Computed values

Q: What does HSE06 ΔSCF on r2SCAN+rVV10 geometries give for a C atom (in C4H10Ga; bonded to 2 H, C and Ga; one of 2 alike) of reacted GaEt3 (split into C4H10Ga (on O) and C2H5 (on Si)) on dehydrated a-SiO₂ surface carrying free OH groups (1.4 per nm²) alongside strained, exposed Si atoms (coverage 0.69 per nm²) (remark: not checked against measurements; one small patch, and a learned potential made the glass; the surface is metastable, as it has a lower form; other products may be lower)?
A: The core-level C 1s binding-energy shift (relative to C bonded to 2 H, C and Ga in gaseous GaEt3) is 0.07 eV.

Task: estimate the r2SCAN+rVV10//rev-vdW-DF2 result for the reaction Rh(acac)3(g) + 9 Zn(C2H5)2(g) → Rh(s) + 9 Zn(g) + 45/2 C2H4(g) + 6 CO(g) + 21/2 H2(g) (acac: acetylacetonate) (remark: this method missed its lab check, putting depositions too far uphill).
Answer: reaction energy from total electronic energies 35.74 eV, Gibbs reaction energy at 200 °C, all gases at 1 bar each 7.78 eV, Gibbs reaction energy at 300 °C, all gases at 1 bar each 2.72 eV and Gibbs reaction energy at 400 °C, all gases at 1 bar each -2.31 eV

Task: estimate the rev-vdW-DF2 result for AlClI adsorbed on Al/Rh-terminated RhAl(110) (remark: a pose with a barely broken bond is lower; some starts fell apart, so it may be short-lived).
Answer: shortest Al–Rh bond length between adsorbate and surface 2.34 Å, shortest I–Rh bond length between adsorbate and surface 2.81 Å, length of the Al–Cl bond in the adsorbed state 2.11 Å and length of the Al–I bond in the adsorbed state 2.68 Å

Q: What does HSE06 on r2SCAN geometries give for a Zn atom (bonded to 4 O; 3.28 Å from the defect) at an O vacancy (charge +2; the missing O was bonded to 3 In and 1 Zn; nearest metals In at 2.4 Å, In at 2.6 Å, Zn at 2.8 Å, In at 3.2 Å and Zn at 3.3 Å) in low-density non-crystalline InGaZnO₄ (mass density 5.24 g/cm³) (remark: such values missed their lab check; a learned potential made the glass; includes a lasting rearrangement of the glass)?
A: The ⁶⁷Zn quadrupole coupling constant (C_Q) is -21.9 MHz.

Task: estimate the LAK result for hexagonal intermetallic Al₅W [No. 182] (r2SCAN structure).
Answer: areal ballistic conductance for transport normal to the (0001) plane 0.284 ×10¹⁵ S/m², areal ballistic conductance for transport normal to the (10-10) plane 0.324 ×10¹⁵ S/m², areal ballistic conductance for transport normal to the (11-20) plane 0.331 ×10¹⁵ S/m² and areal ballistic conductance for transport normal to the (10-11) plane 0.311 ×10¹⁵ S/m²

Q: What does rev-vdW-DF2 give for the reaction Ir(CH2CHCH2)2* + H* → Ir(CH2CHCH2)* + CH3CHCH2* on Al/Ir-terminated IrAl(110) (remark: this method missed its lab check; a bond is so stretched that an adsorbate may be little more than its pieces; the path may not begin at the reactant's pose)?
A: The E_act vs. separately adsorbed reactants is 0.85 eV.

Task: estimate the r2SCAN-D4//PBE0-D3(BJ) result for the gas-phase reaction TiCp(OMe)3 → TiCpH(OMe)2 + HCHO (remark: not checked against measurements).
Answer: enthalpy of reaction at 298 K 226.0 kJ mol⁻¹

Q: What does optB88-vdW//r2SCAN+rVV10 give for the reaction [C4H7O]* + Mo(PhEt)2 → [C4H7O]Mo(PhEt)* + PhEt (Mo(PhEt)2 = bis(ethylbenzene)molybdenum) at a full inhibitor layer of butanal (bound by butanal → C4H7O* + ½ H2; 5.6 per nm²) on pristine TiN(100) (1.78 nm² cell) (remark: not checked against measurements; a higher saddle may lie on the way; from a constrained structure, not a true saddle)?
A: The TS energy relative to separated reactants is 3.83 eV.

Task: estimate the B2GP-PLYP-D3(BJ)//ωB97X-D3(BJ) result for gaseous CH2CHO (name: vinoxy radical) (remark: not checked against measurements).
Answer: VIE 10.24 eV, adiabatic ionization energy (rearranged cation) 9.08 eV, vertical electron affinity EA_v 1.64 eV and negative-ion vertical detachment energy 1.96 eV

Q: What does PBEsol on r2SCAN geometries give for amorphous WN with one added Sb atom (relaxed from the largest voids, mean over sites) (remark: not checked against measurements; a learned potential made the glass; the glass settled further at some sites)?
A: The dissolution energy relative to bulk Sb is 1.38 eV.

Task: estimate the r2SCAN+rVV10 result for the exposed (010) plane of Hf₀.₅Zr₀.₅O₂ in the polar orthorhombic Pca21 structure (polar axis c, with water at a chemical potential of -1.5 eV from a free molecule's energy at 0 K, lowest termination found) (remark: this method missed its lab check).
Answer: surface energy 1.71 J/m²

Task: estimate the HSE06 result for the vacancy-Ge pair (V_N–Ge_Si) in β-Si₃N₄ (on the N site with 3 Si neighbours at a mean 1.73 Å, net spin 1 μB at charge 0 and 0 μB at charge -1, in a metastable form at charge -1).
Answer: acceptor ionization energy (0/−) 2.98 eV and E_CBM - E(0/−) 2.79 eV

Task: estimate the rev-vdW-DF2 result for the B adatom on the Al-terminated RuAl(100) surface (1.4 B atoms/nm², most stable site) (remark: this method missed its lab check on pure metals).
Answer: boron adsorption energy ΔE_ads referenced to BH₃(g) − 3/2 H₂(g) (negative values are exothermic) 0.59 eV

Q: What does r2SCAN give for rs-Al₀.₈₃Sc₀.₁₇N with 50 cation% Ga (stress-free, one quasi-random Ga24Al16Sc8N48 cell)?
A: The a-axis length is 4.218 Å.

Q: What does B3LYP-D4/C-PCM give for the second transition state in the aqueous cleavage of the Si-Cl bond of Si(OSiH3)3-Cl (a cluster model of SiO2 with leftover Cl) by HF2⁻ (3 further explicit waters, etchant at 1 mol/L, associative path; at this point: Si-Cl breaks)?
A: The interatomic distance r(Si-Cl) for the bond to the departing group is 2.689 Å and the unsigned wavenumber of the imaginary mode is 86 cm-1.

Q: What does ωB97X-D3(BJ) give for gaseous PO(OMe)2 (name: dimethoxooxophosphorus)?
A: The min. P-O distance (centre to ligand) is 1.477 Å, the maximum centre-to-ligand P–O distance is 1.599 Å, the narrowest O–P–O angle is 98 degrees and the maximum O–P–O valence angle is 117 degrees.

Task: estimate the r2SCAN-D4//ωB97X-D3(BJ) result for the ionizing collision of an electron with a free BFBr molecule producing BF + Br⁺ + 2e (remark: not checked against measurements).
Answer: 0 K thermochemical threshold energy 14.38 eV

Task: estimate the LDA result for scandium-doped AlN, hexagonal BN-like polymorph with planarity enforced, 16.7% cation-site doping (clamped to the wurtzite phase's (0001) plane at -1% biaxial strain, one quasi-random Al40Sc8N48 cell) (remark: not checked against measurements).
Answer: relative energy with respect to the wurtzite film 368.0 meV per formula unit

Q: What does ωB97M-V//ωB97X-D3(BJ) give for the gas-phase dissociation Rh(Me-amd)(CO)⁺ → Rh(CO) + Me-amd⁺ (rearranged) (Me-amd: N,N'-dimethylacetamidinato) (remark: not checked against measurements)?
A: The 0 K dissociation energy is 4.37 eV.

Task: estimate the rev-vdW-DF2 result for the N(CH₃)₂ adsorbate layer on the Si termination of HfSi(210) (axis convention b < c < a) (1.07 nm² cell).
Answer: work function of the adsorbate-covered surface at 3.7 per nm² 3.92 eV, q_Bader per adsorbate (average, 3.7 nm⁻²) -0.52 e, work function of the adsorbate-covered surface at 4.7 per nm² 3.40 eV, q_Bader per adsorbate (average, 4.7 nm⁻²) -0.64 e, work function of the adsorbate-covered surface at 5.6 per nm² 3.12 eV and q_Bader per adsorbate (average, 5.6 nm⁻²) -0.68 e

Task: estimate the r2SCAN on HSE06 geometries result for Cl on O's site next to a vacancy of Al in alpha-Al2O3 [R-3c] (charge -1, spin 1/2, about C1 symmetry, nucleus: Al with 6 O at 1.85 to 1.97 Å, 4.0 Å from the atom with the most spin) (remark: the isotropic part lacks core polarization).
Answer: ²⁷Al Fermi contact coupling A_iso 4.15 MHz and axial hyperfine coupling constant b of ²⁷Al with A∥ = a + 2b 1.66 MHz

Q: What does r2SCAN+rVV10 with HSE06 band edges give for interstitial Ta in rhombohedral Sb2Te3 [R-3m] (remark: an unsure finite-size correction; a lower state may be missing; a charge may not be stable; this method missed its lab check on levels)?
A: The zero-phonon line for electron capture in charge state +3 is 0.24 eV, the Franck–Condon relaxation energy on electron trapping by the +3 charge state is 0.05 eV and the luminescence band width at 300 K for capture of an electron by the defect with charge +3 is 0.12 eV.

Q: What does rev-vdW-DF2//r2SCAN+rVV10 give for an inhibitor layer of 1,2,4-triazole (bound by triazole → C2H3N3*) on clean W(110) surface (1.48 nm² cell) (remark: r2SCAN+rVV10 missed its lab check on layers' densities and losses; sensitive to the site)?
A: The full-layer coverage, until sites run out or further molecules gain over 2.5 eV less than the first is 3.4 molecules per nm².

Task: estimate the ωB97X-D3(BJ) result for the gas-phase addition WOF4 + N2H4 → W(NH2NH)(OH)F4.
Answer: q_Hirshfeld(W) in the first reactant 1.01 e, H–N bond length (reacting bond, second reactant) 1.02 Å and H–N Mayer bond order in the second reactant (reacting bond) 0.99